Computed values

Calculations on the aqueous equilibrium [WO2(C2H3O2)(OH)3]²⁻ + C2H4O2 ⇌ [WO2(C2H3O2)2(OH)2]²⁻ + H2O (ligand, in any protonation state: acetate) with ωB97M-V/SMD//B3LYP-D4 with 12 explicit outer waters (remark: not checked against measurements, and ωB97M-V/SMD's mean absolute error on binding constants is 1.8 log units) yield a decadic logarithm of Keq at 25 °C of 5.8 and a ΔG° of reaction at 25 °C of -33.4 kJ/mol. Calculations on the reaction [Sb(OH)4]⁻ + C2H5NO2 ⇌ [Sb(C2H4NO2)(OH)3]⁻ + H2O in aqueous solution (ligand, in any protonation state: glycinate) with ωB97M-V/C-PCM//B3LYP-D4 with no outer waters (remark: not checked against measurements, and ωB97M-V/SMD's mean absolute error on binding constants is 8.1 log units) yield a decadic logarithm of Keq at 25 °C of 5.7. Calculations on MoO2(OH)2(H2O) + HF = MoO2F(OH)(H2O)2 (aqueous) with r2SCAN-D4/SMD//B3LYP-D4 with 12 explicit outer waters (remark: not checked against measurements, and ωB97M-V/SMD's mean absolute error on binding constants is 1.8 log units) yield a decadic logarithm of Keq at 25 °C of 4.2. With DLPNO-CCSD(T)/CBS//B3LYP-D4 plus ωB97M-V/SMD solvation with no outer waters, we obtain for the reaction [SiF(OH)4]⁻ + HF ⇌ [SiF2(OH)3]⁻ + H2O in aqueous solution (remark: not checked against measurements, and ωB97M-V/SMD's mean absolute error on binding constants is 8.1 log units) a decadic logarithm of Keq at 25 °C of 11.4. Calculations on the reaction [TeO(OH)5]⁻ + C3H4O4 ⇌ [Te(C3H2O4)(OH)5]⁻ + H2O in aqueous solution (ligand, in any protonation state: malonate) with DLPNO-CCSD(T)/CBS//B3LYP-D4 plus ωB97M-V/SMD solvation with no outer waters (remark: not checked against measurements, and ωB97M-V/SMD's mean absolute error on binding constants is 8.1 log units) yield a decadic logarithm of Keq at 25 °C of 1.5. With ωB97M-V/C-PCM//B3LYP-D4 with no outer waters, we obtain for the reaction [MoOF4(OH)]⁻ + HF ⇌ [MoOF5]⁻ + H2O in aqueous solution (remark: not checked against measurements, and ωB97M-V/SMD's mean absolute error on binding constants is 8.1 log units) a decadic logarithm of Keq at 25 °C of 2.1. With r2SCAN-D4/SMD//B3LYP-D4 with 12 explicit outer waters, we obtain for the reaction [VO2(OH)2]⁻ + C3H4O4 ⇌ [VO2(C3H2O4)(H2O)]⁻ + H2O in aqueous solution (ligand, in any protonation state: malonate) (remark: not checked against measurements, and ωB97M-V/SMD's mean absolute error on binding constants is 1.8 log units) a decadic logarithm of Keq at 25 °C of 1.3. Calculations on the aqueous equilibrium [TiF(OH)(H2O)4]²⁺ + HF ⇌ [TiF2(H2O)4]²⁺ + H2O with ωB97M-V/SMD//B3LYP-D4 with no outer waters (remark: not checked against measurements, and ωB97M-V/SMD's mean absolute error on binding constants is 8.1 log units) yield a decadic logarithm of Keq at 25 °C of 1.9 and a ΔG° of reaction at 25 °C of -10.6 kJ/mol.